Computed values

* As2 Ir1 Mg1 Se6 (P2$_{1}$): r2SCAN+rVV10 volume per atom 23.3 Å3/atom